Calculated properties

Formula  Symmetry  Case  Method  Result
cubic AlCrV2  No. 216  -  r2SCAN  density 5.30 g/cm³; energy above competing phases 73 meV/atom; cohesive energy 4.26 eV/atom; states at Fermi level 0.59 per eV per atom
Ba3(BO3)Br3  P-1  -  r2SCAN+rVV10  energy of formation -2.87 eV/atom
BeB2C4  Cm  -  r2SCAN  net moment 0.00 μB/atom
rhombohedral CSn  No. 166  -  r2SCAN+rVV10  density 6.66 g/cm³; cohesive energy 4.81 eV/atom; states at Fermi level 0.058 per eV per atom
orthorhombic FeLuSi2  No. 63  -  r2SCAN  volume 16.0 Å³/atom
cubic Bi2O7Pt2  No. 227  -  r2SCAN  net moment 0.00 μB/atom
Rh3V2O10  P21/c  -  r2SCAN+rVV10  energy of formation -1.61 eV/atom
cubic As8CdGa6Ge  No. 216  temperature: 300  scattering in proportion to the density of states in r2SCAN with spin-orbit coupling  Seebeck coefficient without doping at 300 K, with scattering in proportion to the density of states -96 μV/K